DFT results

## Ge(100)-(2×1)-H with singly H-terminated dimer atoms, reaction Ge-H* + WF6 → Ge-F* + WHF5 (ligand's swap with surface hydrogen), surface supercell of 1.28 nm²
r²SCAN+rVV10 results
Ge-F distance at the transition state (a bond that the reaction forms): 2.10 Å
W-H distance at the transition state (a bond that the reaction forms): 1.78 Å
Ge-H distance at the transition state (a bond that the reaction breaks): 1.81 Å
W-F distance at the transition state (a bond that the reaction breaks): 2.07 Å
lower bound on the transition state's imaginary frequency: 85 cm-1

## hydrogen-passivated Si0.5Ge0.5(100)-2×1 surface with a single H bonded to every dimer atom, etch step (*Ge)(*Si)(*SiH)GeF + HF(g) → (*Ge)(*SiH)GeF2 + *SiH (HF breaking the Ge-Si back bond), bond cleavage at the Ge initially bound to F (1.77 Å), Si (2.40 Å), Si (2.46 Å) and Ge (2.44 Å), the broken bond being 2.40 Å long, 1.22 nm² cell
r²SCAN+rVV10 results
remark: one random arrangement of the alloy
Ge-F distance at the transition state (a bond that the reaction forms): 2.02 Å
Si-H distance at the transition state (a bond that the reaction forms): 1.85 Å
F-H distance at the transition state (a bond that the reaction breaks): 1.13 Å
Ge-Si distance at the transition state (a bond that the reaction breaks): 2.94 Å
lower bound on the transition state's imaginary frequency: 711 cm-1